DFT results

At the VASP (PBE) level, the (001) surface of Sb-containing Si at a relative H chemical potential of −0.35 eV shows an excess surface free energy per unit area of 0.613 J/m^2, a surface-clearing potential of -0.947 eV, a surface stress (mean) of 0.485 N/m, a distance in Δμ to the closest phase boundary of 0.23 eV and a ΔE_seg of -1.38 eV.